Computed values

The Ni_Cu-C_i pair in cubic Cu (#225) (cell with 108 lattice sites, defect–defect distance 3.13 Å, 3 bridging host atoms, C 6-fold coordinated to Cu) was studied in r²SCAN, where its magnetic moment on the Ni atom equals 0.00 Bohr magnetons and its magnetic moment on the C atom equals 0.00 Bohr magnetons.